Calculated properties

ordered Sc0.5Ga0.5N (R-3m) / WC / theoretical band gap: 1.38 eV